{"compound": "TiPtSTe₃", "space_group": "#6", "system": "substitutional antimony on the tellurium site (site 2 of 3), substitution level 1/12", "method": "LDA", "remark": "doubtful: it includes the strain energy of another functional's geometry", "substitution energy E_sub [eV]": 0.3}
{"compound": "Ti₂CN", "space_group": "#123", "system": "substitutional boron on the carbon site, substitution level 1/8", "method": "PET-MAD-S 1.6 (machine-learned potential)", "substitution energy E_sub [eV]": 1.0}